- Mo3SeS2Te3, freestanding sheet: MACE-MPA-0 (machine-learned potential) ΔE_mix vs. isostructural 2D MoSTe and 2D MoSeTe 3.229 meV atom⁻¹
- Mo3Se2STe3, sheet: GGA-PBEsol ΔE_mix vs. isostructural 2D MoSTe and 2D MoSeTe 2.895 meV atom⁻¹